[DFT-HSE06] TiNb2Si2 in P4/mbm, Ge substituting for Si, 1 in 12: electronic DOS in a window of about ±0.4 eV centered on the Fermi energy = 0.241 states/eV per atom
[N12] Sc2CrF8 in C2/m, No. 12: magnetic moment = 0.36 μB/atom
[DFT-HSE06] RuPt5Pd4(101) surface in P4/mmm, No. 123, film 10.8 angstroms in thickness (remark: doubtful: it includes the strain energy of another functional's geometry): γ_surf = 1.91 J/m2
[HSEsol] ReSTe in P-1, No. 2, nanosheet, N = 2 layers: valence band maximum below the vacuum level = 5.49 eV
[TASK] cinnabar mercuric telluride, point defect Bi_Hg, 1 of 12 replaced: theoretical ε(lowest unoccupied) − ε(highest occupied) = 0.000 eV
[DD-RSH-CAM] KB3S5 in P1, No. 1: theoretical largest spacing between adjacent energy levels near the Fermi level = 4.517 eV, theoretical ε(lowest unoccupied) − ε(highest occupied) = 4.517 eV
[DFT-PBEsol] HfWN2 in P-6, No. 174: E_form = -1.21 eV per atom
[rev-vdW-DF2] Ta3W2C5 in Immm, (010) surface, 8.8 Å film: workfunction = 4.31 eV
[DFT-r2SCAN] Y2Fe3Si in P6_3/mmc, No. 194 (remark: doubtful): elastic modulus C44 = 54.07 GPa, VRH Poisson's ratio = 0.259, longitudinal sound speed in the polycrystalline material = 5.223 km/s, polycrystalline shear wave velocity = 2.979 km/s, ΘD (elastic) = 384.4 K
[DFT-HSE06] BaMgAuAg in R3m, (11-20) surface, 9.5 Å film (remark: doubtful: it includes the strain energy of another functional's geometry): γ_surf = 0.62 J/m2
[DFT-PBEsol] TiTaGe in P31m, No. 157: electronic DOS in a window of about ±0.4 eV centered on the Fermi energy = 0.787 states/eV per atom
[DFT-r2SCAN] Mo2P3As in Cm, No. 8, point defect V_As^×, 36-atom host supercell: electronic DOS in a window of about ±0.4 eV centered on the Fermi energy = 0.299 states/eV per atom
[DFT-PBEsol] CoPt4Pd in P4/mmm, (110) surface, 5.8 Å film: electronic DOS in a window of about ±0.2 eV centered on the Fermi energy = 1.477 states/eV per atom, spin polarization near the Fermi level = -21.37 %, highest spin magnetic moment among all atomic sites = 2.131 Bohr magnetons
[HSE06+SOC] benitoite-type BaSi4O9: theoretical largest spacing between adjacent energy levels near the Fermi level = 6.218 eV, theoretical ε(lowest unoccupied) − ε(highest occupied) = 6.218 eV
[SevenNet-0 (machine-learned potential)] CuZn2P2O8 in P-1, No. 2: lowest zone-centre optic mode frequency (negative when imaginary) = 97.47 cm⁻¹
[GW (G0W0 from r2SCAN)] Ga4VO8 in C2/m, No. 12, point defect Si_Ga (4-fold site), 1 of 8 replaced: theoretical largest spacing between adjacent energy levels near the Fermi level = 1.918 eV, theoretical ε(lowest unoccupied) − ε(highest occupied) = 1.898 eV
[DFT-HSE06] Sc2RuGeSi(010) surface in C2/m, No. 12, film 8.1 angstroms in thickness (remark: doubtful: it includes the strain energy of another functional's geometry): γ_surf = 2.18 J/m2
[DFT-PBEsol] CaAg2In2 in Fmmm, No. 69, point defect Sc_Ca, 1 of 6 replaced: electronic DOS in a window of about ±0.4 eV centered on the Fermi energy = 0.443 states/eV per atom
[DFT-r2SCAN] Ta2VPd9 in P4/mmm, No. 123, point defect v_Pd^× (site 3 of 4), 24-atom supercell, elemental reference states (remark: not the ground state; doubtful: it includes the strain energy of another functional's geometry): defect formation energy = 1.87 eV
[DFT-PBEsol] ThCdNAs in R-3m, No. 166, point defect V_Cd^×, 32-atom host supercell: theoretical largest spacing between adjacent energy levels near the Fermi level = 0.424 eV, theoretical ε(lowest unoccupied) − ε(highest occupied) = 0.000 eV
[DFT-r2SCAN] Bi12SnO20 in I23, No. 197, point defect Se_O (3-fold site), 1 of 20 replaced: substitution energy E_sub = 2.20 eV
[DFT-PBEsol] Ca2SeTe in P4/mmm, No. 123, point defect Se_Te^×, 32-atom host supercell: theoretical largest spacing between adjacent energy levels near the Fermi level = 1.614 eV, theoretical ε(lowest unoccupied) − ε(highest occupied) = 1.614 eV
[MS-B86bl] YScO2 in R-3m, No. 166, point defect V_Sc^×, 28-atom supercell, elemental reference states (remark: doubtful: it includes the strain energy of another functional's geometry): defect formation energy = 2.50 eV
[DFT-r2SCAN] MgCdS2(010) surface in Pna2_1, No. 33, film 4.1 angstroms in thickness: EA = 3.33 eV
[WC] LaZrNi4Ga2 in P-6m2, No. 187: electronic DOS in a window of about ±0.4 eV centered on the Fermi energy = 0.712 states/eV per atom
[r2SCAN+D3(BJ)-ATM] VTaO4 in I4_1md, No. 109, point defect v_O^× (next to 2 Ta and 1 V), 36-atom host supercell: net spin magnetisation per cell = 14 Bohr magnetons, highest spin magnetic moment among all atomic sites = 1.841 Bohr magnetons
[DFT (LDA)] Bi2STeI2 in Pm, No. 6, nanosheet, 1L (remark: doubtful): valence band maximum below the vacuum level = 6.34 eV
[DFT-r2SCAN] CaRhGa3 in I4mm, No. 107, point defect Li_Ga (8-fold site), 1 of 15 replaced: electronic DOS in a window of about ±0.4 eV centered on the Fermi energy = 0.463 states/eV per atom
[DFT-HSE06] MoRhPt(110) surface in I4mm, No. 107, film 9.7 angstroms in thickness: theoretical bandgap = 0.00 eV
[DFT-r2SCAN] MgScPd6 in P4/mmm, No. 123, point defect Sc_Mg^×, 32-atom host supercell: electronic DOS in a window of about ±0.4 eV centered on the Fermi energy = 0.736 states/eV per atom
[DFT-r2SCAN] SrAl2Ge2O8 in P-3, No. 147, point defect N_O (2-fold site), 1 of 24 replaced: unit-cell parameter a = 5.312 angstrom, c-axis lattice parameter = 7.802 angstrom, ⟨dNN⟩ (dopant site, 2-fold coordination) = 1.774 angstrom, volumetric strain based on volume per atom = 0.387 %
[r2SCAN+SOC] LaRhGa in P63/mmc, (11-20) surface, 8.7 Å film: theoretical bandgap = 0.00 eV